Calculated properties

Within DFT (r2SCAN), Au₇Cu₅Sr in Imm2 is found to have a Sr-4d N(EF) per eV per Sr atom of 0.27, a Cu-3d N(EF) per eV per Cu atom of 0.095 and an Au-5d N(EF) per eV per Au atom of 0.067.
Ca3La2Ag9 in C222 was studied in DFT (r2SCAN), where its Ca-3d N(EF) per eV per Ca atom equals 0.53, its La-5d N(EF) per eV per La atom equals 1.20, its La-4f N(EF) per eV per La atom equals 0.16 and its Ag-4d N(EF) per eV per Ag atom equals 0.032.
Within DFT (r2SCAN), InPd in C2/m is found to have a Pd-4d N(EF) per eV per Pd atom of 0.22, an In-5s N(EF) per eV per In atom of 0.065 and an In-5p N(EF) per eV per In atom of 0.36.
Within DFT (r2SCAN), Ga₂LaPt₂Sc in P-3m1 is found to have a La-5d N(EF) per eV per La atom of 0.63, a La-4f N(EF) per eV per La atom of 0.099, a Sc-3d N(EF) per eV per Sc atom of 0.64, a Pt-5d N(EF) per eV per Pt atom of 0.22, a Ga-4s N(EF) per eV per Ga atom of 0.022 and a Ga-4p N(EF) per eV per Ga atom of 0.64.
CaMg₆ in Pnma was studied in DFT (r2SCAN), where its Ca-3d N(EF) per eV per Ca atom equals 0.62.
La2AuGaAl6 in P4mm was studied in DFT (r2SCAN), where its La-5d N(EF) per eV per La atom equals 0.38, its La-4f N(EF) per eV per La atom equals 0.090, its Au-5d N(EF) per eV per Au atom equals 0.036, its Ga-4s N(EF) per eV per Ga atom equals 0.063, its Ga-4p N(EF) per eV per Ga atom equals 0.20 and its Al-3p N(EF) per eV per Al atom equals 0.15.
In₂PPd₈ in Immm was studied in DFT (r2SCAN), where its Pd-4d N(EF) per eV per Pd atom equals 0.27, its In-5s N(EF) per eV per In atom equals 0.079, its In-5p N(EF) per eV per In atom equals 0.37 and its P-3p N(EF) per eV per P atom equals 0.49.
Within r2SCAN+U+rVV10, Ag₂Br₆Cu in P2₁/c is found to have an Ag-4d N(EF) per eV per Ag atom of 0.053, a Cu-3d N(EF) per eV per Cu atom of 0.018 and a Br-4p N(EF) per eV per Br atom of 0.071.
Within DFT (r2SCAN), CaNi₁₀Zr in Pmmm is found to have a Ca-3d N(EF) per eV per Ca atom of 0.16, a Zr-4d N(EF) per eV per Zr atom of 0.47 and a Ni-3d N(EF) per eV per Ni atom of 0.72.
Ni6SiS2 in I4mm was studied in DFT (r2SCAN), where its Ni-3d N(EF) per eV per Ni atom equals 0.53, its Si-3p N(EF) per eV per Si atom equals 0.22 and its S-3p N(EF) per eV per S atom equals 0.33.
ScZr₂ in Cmcm was studied in DFT (r2SCAN), where its Sc-3d N(EF) per eV per Sc atom equals 0.72 and its Zr-4d N(EF) per eV per Zr atom equals 0.74.
Within r2SCAN+rVV10, PdRhSr₆ in Amm2 is found to have a Sr-4d N(EF) per eV per Sr atom of 0.52, a Rh-4d N(EF) per eV per Rh atom of 0.29 and a Pd-4d N(EF) per eV per Pd atom of 0.073.